Formula	Space group	Case	Method	Result	measured
double perovskite La₂CrFeO₆	R-3, rhombohedral	-	DFT (PBEsol)	maximum local spin moment 3.758 Bohr magnetons	-
orthorhombic Na₂CoAlF₇	Imma, orthorhombic	-	PBE+U	maximum local spin moment 2.790 Bohr magnetons	Na2CoAlF7 (phase not stated): ordered moment = 1.9 μB (for Co, 1.6 K, neutron diffraction)
SrV2Bi2O7	R32	-	r2SCAN meta-GGA	maximum local spin moment 1.710 Bohr magnetons	-
MnZnCl2Br2	C2/m	on the lattice of MnNiCl2Br2	DFT (PBE)	maximum local spin moment 4.311 Bohr magnetons	-
Bi2Ti2Cr2O11	C2/m	-	r2SCAN meta-GGA	maximum local spin moment 2.140 Bohr magnetons	-
trigonal LaYTi₂O₆	P-3m1, trigonal	-	DFT (PBE)	maximum local spin moment 0.149 Bohr magnetons	-
monoclinic iron oxychloride (FeOCl)	P2/c, monoclinic	uniaxial [100] strain of -1%	rVV10	maximum local spin moment 3.332 Bohr magnetons; strain energy 0.484 meV atom⁻¹; uniaxial stress (tension positive) -0.983 GPa	-
cubic HgFeAl₄Se₈	F-43m, cubic	-	DFT-LDA	maximum local spin moment 3.138 Bohr magnetons	-